Calculated properties

r2SCAN, Reuss's bound at 300 K predicts that orthorhombic BaNdAl3O7 in Cmm2, no. 35 has a B_R (300 K, r2SCAN) of 111.6 GPa.